Computed values

Crystal, Symmetry, System, Theory, Remark, Result, measured
TiAgGa2 intermetallic, P-6m2, -, r²SCAN, -, density of states within about 0.2 eV of the Fermi level 0.517 states/eV per atom; mean Fermi velocity 3.902 10⁵ m/s; shear modulus (Hill average) 57.10 GPa; Young's modulus (Hill average) 145.8 GPa; elastic constant C11 168.2 GPa; elastic constant C12 65.88 GPa, -
tantalum tungsten nitride (TaWN), P4/nmm, -, PBEsol, without LO-TO splitting, highest zone-center phonon frequency 604 cm⁻¹, -
HfSiC2, P3m1, -, rSCAN, -, hole mass (harmonic mean over directions) 1.044 m_e; shear modulus (Hill average) 70.31 GPa; Young's modulus (Hill average) 186.0 GPa; elastic constant C11 298.3 GPa; elastic constant C12 100.6 GPa, -
rock-salt CaS, Fm-3m, at 2 GPa, HSE06@PBE, -, computed band gap 3.42 eV, CaS (Fm-3m) at ambient pressure: band gap 4.41 eV